Simulation summary

Crystal & Symmetry & Case & Theory & Remark & Result \\
\hline
an isolated pair of neutral In and Bi atoms & - & lowest electronic state found, relative to the separate atoms & scalar-relativistic MP2 & not checked against measurements; lacks spin-orbit coupling, which matters here & interaction energy (1.2 Å apart) 145.9 eV; interaction energy (1.3 Å apart) 93.76 eV; interaction energy (1.4 Å apart) 60.56 eV; interaction energy (1.5 Å apart) 39.19 eV; interaction energy (1.6 Å apart) 25.27 eV; interaction energy (1.8 Å apart) 10.05 eV \\
aqueous cleavage of the Si-Si bond of SiH(OSiH3)(SiH3)-SiH3 (a cluster model of silicon's native oxide) by water & - & +3 explicit H2O, pure H2O, associative & r2SCAN-D4/SMD//B3LYP-D4 & this method missed its lab check; in ωB97M-V/SMD it lies below a neighboring minimum, so is no barrier from that side & Gibbs energy of the second transition state relative to the separated reactants (H transfer, 25 °C) 76.3 kJ/mol \\
MgO (magnesium oxide) & - & beryllium-on-magnesium substitution (Be$_{\mathrm{Mg}}$) & r²SCAN & - & distance from the Be atom to its nearest neighbour, O (charge +1) 1.62 Å; displacement of the Be atom from the lattice site (charge +1) 0.64 Å \\
(001)Si/Si$_2$N$_2$O structure & - & model's 100 Si atoms bonded to four Si in the Si in a stack & PBEsol on HSE06 geometries & atoms' shifts narrowly missed their lab check; one small model of the interface; the frozen core made Si's shifts 12% too large in test molecules & mean initial-state Si 2p binding-energy shift (relative to the mean line inside the Si) -0.03 eV; lowest initial-state Si 2p binding-energy shift (relative to the mean line inside the Si) -0.46 eV; highest initial-state Si 2p binding-energy shift (relative to the mean line inside the Si) 0.37 eV \\
CaF2-type cobalt disilicide & - & cobalt vacancy defect (Vac$_{\mathrm{Co}}$) & RPBE & not checked against measurements & relaxation volume -4.8 Å³; slope of the formation energy with tensile biaxial strain in the (001) plane 39 meV/%; slope of the formation energy with tensile strain under uniaxial stress along [100] 12 meV/% \\
Pca2₁ Hf$_{0.5}$Zr$_{0.5}$O$_2$ with 6.25% Ga on cation sites, compensated by vacancies on 1.56% of O sites & - & stress-free, Hf$_{15}$Zr$_{15}$Ga$_2$O$_{63}$ SQS supercell, one configuration & r²SCAN & not checked against measurements & Hill bulk modulus 197 GPa; Hill shear modulus 93 GPa \\
CaAuAl & Pnma & DFT-r2SCAN optimised structure, b$_0$ < a$_0$ < c$_0$ & HSE & - & ballistic conductance per area (across the (001) plane) 0.360 ×10¹⁵ S/m²; ballistic conductance per area (across the (100) plane) 0.305 ×10¹⁵ S/m²; ballistic conductance per area (across the (010) plane) 0.403 ×10¹⁵ S/m²; ballistic conductance per area (across the (110) plane) 0.387 ×10¹⁵ S/m²; ballistic conductance per area (across the (101) plane) 0.345 ×10¹⁵ S/m²; ballistic conductance per area (across the (011) plane) 0.413 ×10¹⁵ S/m² \\
hydroxylated (101) face of α-cristobalite (SiO$_2$) bearing 4.9 Q³ silanols per nm² & - & etch step (*O)SiF3 + HCl(g) → *OH + SiClF3(g) (HCl breaking the last Si-O back bond), cell area 1.63 nm² & r2SCAN+rVV10 & - & theoretical gap of the thin slab with its surface states (before the step) 6.68 eV; theoretical gap of the thin slab with its surface states (after the step, with any gaseous product gone) 6.71 eV \\
amorphous gallium zinc oxide with an atomic Ga:Zn ratio of 2:1 & - & O atom (neighbours Ga at 1.87 Å (which has 3 O), Ga at 1.95 Å (5 O), Zn at 2.10 Å (4 O), Ga at 2.20 Å (5 O); 2.94 Å from the defect) at an O vacancy (charge +1; the missing O was bonded to 2 Ga and 2 Zn; nearest metals Ga at 1.8 Å, Ga at 2.0 Å, Zn at 2.5 Å, Zn at 2.5 Å and Zn at 2.8 Å) & LAK on r2SCAN geometries & a learned potential made the glass; this form is never the stable one in HSE06 & net s spin on the atom (in its PAW sphere) 0.006 electrons; net p spin on the atom (in its PAW sphere) 0.051 electrons \\
zinc-doped ZrO$_2$, antipolar orthorhombic phase (Pbca), 9.38% of cation sites doped, 4.69% of oxygen sites vacant as compensation & - & stress-free, Zr$_{29}$Zn$_3$O$_{61}$ SQS supercell, one configuration & r2SCAN+rVV10 & - & volume per cation site 33.51 Å³ \\
step BCl* + H* → HCl* + B* on the (0001) facet of Co & - & - & RPBE//rev-vdW-DF2 & not checked against measurements & reaction energy (each species adsorbed separately) 2.16 eV \\
amorphous gallium zinc oxide with an atomic Ga:Zn ratio of 1:5 & - & Zn atom (bonded to 3 O; to 4 O without the defect; 3.90 Å from the defect) at an O vacancy holding two H (charge 0; as two H on metals; the missing O was bonded to 2 Ga and 1 Zn; nearest metals Ga at 1.7 Å, Zn at 1.9 Å, Ga at 2.9 Å, Zn at 3.4 Å and Zn at 3.6 Å) & r²SCAN & not checked against measurements; a learned potential made the glass; includes a lasting rearrangement of the glass; with the core hole its sign may differ & initial-state Zn 1s binding-energy shift (relative to its element's mean in the defect-free film) 1.18 eV; initial-state Zn 1s binding-energy shift (relative to the same atom without the defect) 0.38 eV \\
otherwise H-covered Si(001)-2×1 & - & reaction Ge2H6(g) → GeH3* + GeH3* (dissociative adsorption) at neighbouring atoms of two dimers in one row (bare Ge and bare Ge), 2.36 nm² cell & r2SCAN+rVV10 & - & Ge-Ge distance at the transition state (a bond that the reaction forms, shorter of two) 2.79 Å; Ge-Ge distance at the transition state (a bond that the reaction forms, longer of two) 2.97 Å; Ge-Ge distance at the transition state (a bond that the reaction breaks) 2.58 Å; lower bound on the transition state's imaginary frequency 112 cm-1 \\
oxygen vacancy near the a-Al$_2$O$_3$/a-InGaZn$_4$O$_7$ interface & - & 6.4 Å into the amorphous InGaZn4O7 from interface 1, total charge +1, reaction: H in the O vacancy → the vacancy + H on a nearby anion & r2SCAN + harmonic transition-state theory & one path at one site in one model; only H's modes are counted; no tunnelling; not checked against measurements & kinetic isotope effect on the forward rate, hydrogen over deuterium (at 125 °C) 1.7; kinetic isotope effect on the forward rate, hydrogen over deuterium (at 400 °C) 1.5 \\
H interstitial in 2:1:2 (In:Ga:Zn) amorphous In-Ga-Zn oxide & - & mean over O sites coordinated by 1 Ga and 2 Zn & r²SCAN & a learned potential made the glass; not checked against measurements & energy relative to the average O site (charge +1) -0.13 eV \\
the aqueous conversion of [Fe(C4H3O6)(H2O)3] (octahedral, sextet, ligand bound by 1 alcohol O and 2 carboxyl O, protonated at alcohol O) to [Fe(C4H4O6)(OH)(H2O)2] (octahedral, sextet, ligand bound by 1 alcohol OH and 2 carboxyl O, protonated at alcohol O and coordinated alcohol O) & - & balanced by liquid water; ligand, in any protonation state: L-tartrate & PBE0-D3(BJ)/SMD//B3LYP-D4 with no outer waters & not checked against measurements & standard Gibbs energy change at 25 °C 11.3 kJ/mol \\